First-principles data

| Formula | Method | Remark | Result |
|---|---|---|---|
| O diffusion along the Σ3 (112)[1-10] symmetric tilt grain boundary in fcc Al | DFT-r2SCAN | this method missed its lab check | Q = E_f + Em along [1-10] (E_f = 0 if no defect must form) 0.54 eV; Q = E_f + Em along [11-1] (E_f = 0 if no defect must form) 1.12 eV; change in diffusion activation energy from bulk to boundary (direction of lowest activation energy) -0.69 eV; activation energy of the triple product sδD_gb minus that of bulk diffusion (easiest direction) -0.92 eV |
| Mn diffusion in bulk Cu | RPBE | the same calculation in r2SCAN missed its lab check | diffusion activation energy Q, including any defect formation 1.65 eV |
| boundary diffusion of S in fcc Rh along the Σ11 (113)[1-10] symmetric tilt boundary | RPBE | the same calculation in r2SCAN missed its lab check | Q = E_f + Em along [1-10] (E_f = 0 if no defect must form) 1.72 eV; Q = E_f + Em along [33-2] (E_f = 0 if no defect must form) 2.00 eV; change in diffusion activation energy from bulk to boundary (direction of lowest activation energy) -0.35 eV; activation energy of the triple product sδD_gb minus that of bulk diffusion (easiest direction) -0.99 eV |
| diffusion of Cl in bulk bcc Mo | RPBE | the same calculation in r2SCAN missed its lab check | diffusion activation energy Q, including any defect formation 2.99 eV |